Calculated properties

At the HSE06 level, rhombohedral BaLaNO (space group R3m, No. 160) (biaxially strained by -1.6% in the (0001) plane) shows an average electron effective mass of 0.56 mₑ.
At the rev-vdW-DF2 level, rhombohedral SrBi2S4 (space group R3m, No. 160) shows a ΔHf of -0.8 eV per atom.
At the PBEsol level, tetragonal Mn2FeAl3 (space group P4/mmm, No. 123) (biaxially strained by +2% in the (001) plane) shows an εzz (z normal to the (001) plane) of -2.394 %.
At the r2SCAN+rVV10 level, monoclinic CoPtSe4 (space group P2/m, No. 10) shows a V/N of 19 Å3/atom.